Simulation summary

crystal, case, functional, remark, transition level above valence band of monoclinic HfO2 (-1/-2) [eV], transition level below conduction band of monoclinic HfO2 (-1/-2) [eV], transition level above valence band of amorphous SiO2 (-1/-2) [eV], transition level below conduction band of amorphous SiO2 (-1/-2) [eV]
an O vacancy near the interface of monoclinic HfO2(001) on amorphous SiO2, "5.9 Å into the monoclinic HfO2 from interface 1, at a site bonded to 3 Hf", HSE06 hybrid DFT, one site in one model; this method missed its lab check, 5.56, 0.12, 6.12, 1.35